Calculated properties

formula, case, theory, remark, result
clean TiN (100) facet, "reaction CoCp2 → C10H9Co* + H* (by C-H scission, with the H going to the surface's N; CoCp2 = bis(cyclopentadienyl)cobalt), 1.16 nm² supercell", RPBE//r2SCAN+rVV10, r2SCAN+rVV10 missed its lab check on barriers, reaction barrier from the adsorbed state 1.32 eV; apparent barrier (transition state vs. separated reactants) 1.60 eV
amorphous Al2O3 with 7.2 F per nm², "reaction Ru(dmbd)(CO)3 → Ru(dmbd)(CO)2* + CO (Ru(dmbd)(CO)3 = tricarbonyl(2,3-dimethylbutadiene)ruthenium), 1.11 nm² cell", HSE06-D3(BJ)//r2SCAN+rVV10, r2SCAN+rVV10 missed its lab check on barriers; one patch of a glass that a learned potential made; the slab has a lower form, reaction barrier from the adsorbed state 1.59 eV; apparent barrier (transition state vs. separated reactants) 0.34 eV
pristine Co(0001), "reaction RuCp2 → C10H9Ru* + H* (by C-H scission; RuCp2 = bis(cyclopentadienyl)ruthenium), 0.84 nm² supercell", RPBE//r2SCAN+rVV10, r2SCAN+rVV10 missed its lab check on barriers; a higher saddle may lie on the way; crowded by its periodic images; the adsorbed molecule has a nearly broken bond, reaction barrier from the adsorbed state 0.78 eV
pristine Mo(110), "reaction HfCp2Me2 → HfC6H8* + C5H5* + CH3* (in which further bonds part too; HfCp2Me2 = bis(cyclopentadienyl)dimethylhafnium), 1.12 nm² supercell", r2SCAN+rVV10, this method missed its lab check on barriers; a higher saddle may lie on the way; other bonds change too; the adsorbed molecule has a nearly broken bond; the saddle covers only part of the step, reaction barrier from the adsorbed state 0.14 eV
"amorphous Si3N4 with 4.3 NH2 and 4.3 NH per nm², carrying the product of N-H* + Ru(cymene)(chd) → N-Ru(cymene)(chd·H)*", "reaction Ru(cymene)(chd·H)* + H2 → Ru(chd·H)(H2)* + cymene (with the co-reactant's H-H bond parted), 1.16 nm² supercell", rev-vdW-DF2//r2SCAN+rVV10, not checked against measurements; a lower path may exist; crowded by its periodic images; its edge-sharing tetrahedra may be unusually reactive; one patch of a glass that a learned potential made; the reference surface relaxed to a lower form; the saddle covers only part of the step; the slab has a lower form; the surface rearranged as it relaxed, reaction barrier from the adsorbed state 0.84 eV; apparent barrier (transition state vs. separated reactants) 0.73 eV
pristine Ru(0001), "reaction MoO2(acac)2 → C10H13MoO6* + H* (by C-H scission; MoO2(acac)2 = bis(acetylacetonato)dioxomolybdenum), 1.57 nm² supercell", r2SCAN+rVV10, this method missed its lab check on barriers; a bond of the adsorbed molecule is much longer than in the gas; a structure isn't fully relaxed, reaction barrier from the adsorbed state 0.17 eV
dimerized Si(100)-(2×1) surface saturated with one Cl atom per dimer atom, "reaction Cl* + MoOCl4 → MoOCl5* (bound by one of its O in the place of that Cl), 1.18 nm² supercell", HSE06-D3(BJ)//r2SCAN+rVV10, r2SCAN+rVV10 missed its lab check on barriers, reaction barrier from the adsorbed state 1.17 eV; apparent barrier (transition state vs. separated reactants) 0.60 eV
α-cristobalite SiO2(101) with 4.9 NH2 per nm², "reaction N-H* + RuCp2 → N-Ru(C5H5)* + CpH (RuCp2 = bis(cyclopentadienyl)ruthenium), 1.63 nm² cell", ωB97M-V//r2SCAN+rVV10, "r2SCAN+rVV10 missed its lab check on barriers; a higher saddle may lie on the way; the slab has a lower form; the surface is metastable, as it has a lower form", reaction barrier from the adsorbed state 3.00 eV; apparent barrier (transition state vs. separated reactants) 2.13 eV
bare W(110), "reaction MoCl5 → MoCl5* (between the inhibitors) at a full inhibitor layer of pinacolborane (bound by HBpin → BC6H12O2* + ½ H2; 2.7 per nm²), 1.48 nm² cell", optB88-vdW//r2SCAN+rVV10, "not checked against measurements; the adsorbed precursor is ionized, so this holds only at about one per cell; the inhibitors move aside, over an unknown barrier; the top may be a constrained point on the way into the layer", reaction barrier from the adsorbed state 1.30 eV
"amorphous MoO3 with a surface OH density of 4.1 per nm², a proxy for native molybdenum oxide, with the product of O-H* + MoO2Br2 → O-MoO2Br* + HBr in place", "reaction MoO2Br* + H2 → (MoO2Br·H2)* (with its H-H bond parted), 1.46 nm² supercell", optB88-vdW//r2SCAN+rVV10, not checked against measurements; a structure isn't fully relaxed; one patch of a glass that a learned potential made; the path was followed in a higher electronic state; the precursor's own reaction is doubtful, reaction barrier from the adsorbed state 1.78 eV; apparent barrier (transition state vs. separated reactants) 1.69 eV
a-HfO2 (6.7 OH/nm²), "reaction InCp → In* + C5H5* (InCp = (cyclopentadienyl)indium), 1.19 nm² supercell", HSE06-D3(BJ)//r2SCAN+rVV10, r2SCAN+rVV10 missed its lab check on barriers; one patch of a glass that a learned potential made, reaction barrier from the adsorbed state 0.62 eV; apparent barrier (transition state vs. separated reactants) -0.41 eV
pristine Cu(111), "reaction Ru(acac)2(CO)2 → C12H13O6Ru* + H* (by C-H scission; Ru(acac)2(CO)2 = bis(acetylacetonato)dicarbonylruthenium), 1.48 nm² supercell", RPBE//r2SCAN+rVV10, r2SCAN+rVV10 missed its lab check on barriers; the adsorbed molecule has a nearly broken bond, reaction barrier from the adsorbed state 1.77 eV
amorphous TiO2 slab with a surface OH density of 4.1 nm⁻² after a single ligand exchange between (NtBu)2(NMe2)2Mo and O-H* giving O-Mo(NtBu)2(NMe2)* and Me2NH, "reaction Mo(NtBu)2(NMe2)* + H2 → MoH(NtBu)(NHtBu)(NMe2)* (with further changes of bonds), 1.46 nm² supercell", ωB97M-V//r2SCAN+rVV10, not checked against measurements; one patch of a glass that a learned potential made; other bonds change too; the precursor's own reaction is doubtful, "reaction barrier from the adsorbed state 0.59 eV; apparent barrier (transition state vs. separated reactants) 0.36 eV; reaction energy from the separated reactants to the adsorbed products, with the surface annealed -1.30 eV"
bare C54-TiSi2(001), "reaction C5H13O2Si* + H2O → C5H14O2Si + OH* at a full inhibitor layer of trimethoxy(propyl)silane (bound by Si(nPr)(OMe)3 → SiC5H13O2* + CH3O*; 1.3 per nm²), 1.57 nm² cell", rev-vdW-DF2//r2SCAN+rVV10, r2SCAN+rVV10 missed its lab check on layers' densities and losses; the slab has a lower form, reaction barrier from the adsorbed state 0.64 eV; apparent barrier (transition state vs. separated reactants) -0.17 eV; adsorbed-product state energy with respect to the isolated reactants -0.83 eV; net reaction energy with reactants and products at infinite separation 0.57 eV; by-product desorption energy 1.40 eV
"bare NiSi(010), in the setting Pnma, whose b is the shortest axis", "reaction C4H9S* → C4H9* + S* at a full inhibitor layer of butanethiol (bound by BuSH → C4H9S* + H*; 4.4 per nm²), 1.13 nm² cell", r2SCAN+rVV10, this method missed its lab check on layers' densities and losses; a lower path may exist; the slab has a lower form, energy barrier to reaction 0.52 eV
m-ZrO2(-111) hydroxylated with 4.5 bridging OH nm⁻², "reaction O-H* + Ru(cymene)(chd) → O-Ru(chd)(cymene·H)* (Ru(cymene)(chd) = (1,3-cyclohexadiene)(p-cymene)ruthenium), 1.33 nm² supercell", HSE06-D3(BJ)//r2SCAN+rVV10, r2SCAN+rVV10 missed its lab check on barriers; a lower path may exist, reaction barrier from the adsorbed state 1.92 eV; apparent barrier (transition state vs. separated reactants) 0.44 eV
"model native oxide of W: a-WO3, 4.1 OH nm⁻²", "reaction O-H* + Ru(chd)(CO)3 → O-Ru(CO)3(chd·H)* (Ru(chd)(CO)3 = tricarbonyl(1,3-cyclohexadiene)ruthenium), 1.46 nm² supercell", r2SCAN+rVV10, this method missed its lab check on barriers; a higher saddle may lie on the way; one patch of a glass that a learned potential made, reaction barrier from the adsorbed state 0.71 eV; apparent barrier (transition state vs. separated reactants) -0.09 eV
bare W-terminated WC(0001), "reaction Ru(tmm)(CO)3 → C7H5O3Ru* + H* (by C-H scission; Ru(tmm)(CO)3 = tricarbonyl(trimethylenemethane)ruthenium), 0.88 nm² supercell", optB88-vdW//r2SCAN+rVV10, r2SCAN+rVV10 missed its lab check on barriers; the adsorbed molecule has a nearly broken bond, reaction barrier from the adsorbed state 0.61 eV
a-Ta2O5 (4.7 OH/nm²) bearing O-Mo(PhEt)(PhEt·H)* formed by O-H* + Mo(PhEt)2 → O-Mo(PhEt)(PhEt·H)*, "reaction Mo(PhEt)(PhEt·H)* + H2 → MoH(PhEt)* + PhEt·H2, 1.27 nm² supercell", HSE06-D3(BJ)//r2SCAN+rVV10, not checked against measurements; a lower path may exist; a structure isn't fully relaxed; includes a rearrangement of the surface; its electronic state is in doubt; one patch of a glass that a learned potential made; the precursor's own reaction is doubtful; the reference surface isn't in its lowest form; the saddle may be that of another motion; the slab has a lower form; the surface rearranged as it relaxed, reaction barrier from the adsorbed state 1.17 eV
"disordered RuO2 layer on Ru(0001), with 3.8 OH per nm² (a model of ruthenium's native oxide), carrying the product of WF6 → WF5* + F* (with further changes of bonds)", "reaction WF5* + H2 → WHF4* + HF, 1.57 nm² supercell", RPBE//r2SCAN+rVV10, not checked against measurements; its electronic state is in doubt; one patch of a glass that a learned potential made; the precursor's own reaction is doubtful, reaction barrier from the adsorbed state 1.61 eV; apparent barrier (transition state vs. separated reactants) 1.71 eV; adsorbed-product state energy with respect to the isolated reactants 1.42 eV; net reaction energy with reactants and products at infinite separation 1.38 eV; by-product desorption energy -0.04 eV